Computed values

Na2KBN2(101) surface (space group I4/mmm, No. 139), terminated by a half layer of K, with Na beneath, from the bulk band edges by r²SCAN -> ionization energy 2.02 eV
AgHg2GaS4 (space group I-42m), Li on Hg's site by r2SCAN with HSE06 band edges -> (+/0) donor level above the valence band 0.04 eV, (+/0) donor level below the conduction band 1.15 eV, (0/-) acceptor level above the valence band 0.16 eV, (0/-) acceptor level below the conduction band 1.03 eV
monoclinic HfO2 (space group P21/c), Ca on Hf's site next to La on Hf's site by PBE0 (remark: the host may rearrange around Ca_Hf–La_Hf(0); the host may rearrange around Ca_Hf(0)) -> pair binding energy (> 0 is attractive) for Ca_Hf (q = 0) + La_Hf (q = 0) -> (Ca_Hf-La_Hf) (q = 0) 0.90 eV
SnSr2 (space group Pnma, No. 62), Li incorporated on the Sr sublattice, Wyck. 4c, x/a = 0.15, y/b = 0.25, z/c = 0.57 by HSE06 -> (0/-) acceptor level above the valence band 0.01 eV, (0/-) acceptor level below the conduction band 0.58 eV